PET-OMat-S (machine-learned potential) gives tetragonal ordered Ta0.5Nb0.5Ni3 in P4/mmm a bulk modulus B of 209 GPa.
MACE-MPA-0 (machine-learned potential) gives rhombohedral CdB2TiO6 in R-3 a bulk modulus B of 128 GPa.
GGA-PBEsol predicts that YLuSi2O7 in C2 has a bulk modulus B of 149 GPa.
r²SCAN predicts that trigonal CaMg2Sb2 in P-3m1 has a bulk modulus B of 44 GPa.
GGA-PBEsol predicts that macedonite (PTO) has a bulk modulus B of 80 GPa. Experiment gives it a bulk modulus of 85.7 GPa (tetragonal perovskite, X-ray diffraction).
PET-OMAD-S (machine-learned potential) predicts that C15 RbBi2 has a bulk modulus B of 30 GPa.
GGA-PBEsol predicts that monoclinic NaBiO3 (sodium bismuthate(V)) in C2/m has a bulk modulus B of 54 GPa.
GGA-PBEsol gives GeHgSTe in P4/mmm a bulk modulus B of 65 GPa.
PET-OMat-S (machine-learned potential) predicts that orthorhombic InGaAlSb3 in Imm2 has a bulk modulus B of 42 GPa.
GGA-PBEsol predicts that Co in Fm-3m has a bulk modulus B of 242 GPa. Experiment gives it a bulk modulus of 187 GPa (fcc).
optB88-vdW gives cubic Rh (rhodium metal) in Fm-3m a bulk modulus B of 251 GPa. In the lab, it shows a bulk modulus of 270.4 GPa (298 K, isothermal).
PET-MAD-S 1.6+D3(BJ) (machine-learned potential) gives In5GaSb6 in P-4m2 a bulk modulus B of 45 GPa.